Ag at the Σ5 (210)[001] symmetric tilt grain boundary in fcc Ir, substituting for Ir 1.8 Å from the boundary plane, one solute atom per 0.83 nm² / DFT (r2SCAN) (remark: this method missed its lab check) / segregation energy from a substitutional site in bulk Ir (negative if bound) -0.54 eV